conversion of Si(CH3)3(OSiH3) and H3PO4 to Si(CH3)3(OP(O)(OH)2) and SiH3(OH) in aqueous medium, undissociated molecules at 1 mol/L in pure water, no explicit solvent by DLPNO-CCSD(T)/CBS//B3LYP-D4 plus ωB97M-V/SMD solvation (remark: checked against only a few measurements) → free energy of reaction ΔGr (T = 25 °C) -1.2 kJ mol⁻¹
solution-phase reaction Si(CH3)(OSiH3)3 + S(O)2(OH)(OOH) → Si(OCH3)(OSiH3)3 + H2SO4 (solvent: water), undissociated molecules at 1 mol/L in pure water, no explicit solvent by PBE0-D3(BJ)/SMD//B3LYP-D4 (remark: checked against only a few measurements) → free energy of reaction ΔGr (T = 25 °C) -337.8 kJ mol⁻¹
formation of Sn(OH)3(OOH) and Ga(OH)3(H2O) from H2O2 and Sn(OH)3(OGa(OH)2(H2O)) in an aqueous medium, undissociated molecules at 1 mol/L in pure water, no explicit solvent by LC-ωPBE-D3(BJ)/SMD//B3LYP-D4 (remark: checked against only a few measurements) → free energy of reaction ΔGr (T = 25 °C) 21.9 kJ mol⁻¹
the aqueous reaction H2O + SiH(GeH3)3 → Si(OH)(GeH3)3 + H2, undissociated molecules at 1 mol/L in pure water, no explicit solvent by r2SCAN-D4/SMD//B3LYP-D4 (remark: checked against only a few measurements) → free energy of reaction ΔGr (T = 25 °C) -43.9 kJ mol⁻¹